{"compound": "LT-TiPtGe", "method": "r²SCAN", "calculated lowest direct bandgap [eV]": 1.980}
{"compound": "ZrTe", "space_group": "P63mc", "method": "r²SCAN", "remark": "doubtful: the gap is so narrow that the bands may be crossed or inverted", "calculated lowest direct bandgap [eV]": 0.182}
{"compound": "pyrite-type SiN2", "method": "GGA-PBEsol", "calculated lowest direct bandgap [eV]": 5.659}
{"compound": "BeZn3S3Se", "space_group": "Cm", "method": "rVV10", "calculated lowest direct bandgap [eV]": 2.260}
{"compound": "CsNaTlBi", "space_group": "R3m", "method": "LDA", "calculated lowest direct bandgap [eV]": 0.703}
{"compound": "Ba2SrHf3O9", "space_group": "P4/mmm", "method": "LDA", "calculated lowest direct bandgap [eV]": 3.767}
{"compound": "ZrS3", "space_group": "Cmcm", "system": "at 1.5 GPa", "method": "DD-r²SCANH", "calculated lowest direct bandgap [eV]": 1.974, "observed": "ZrS3 (ZrSe3 type, P21/m) at ambient pressure: smallest direct gap 2.57 eV (single crystal, E perpendicular to b, optical absorption)"}
{"compound": "BaSrLaTaO6", "space_group": "Cm", "system": "-3% uniaxial strain parallel to [001]", "method": "sX-LDA", "calculated lowest direct bandgap [eV]": 5.041}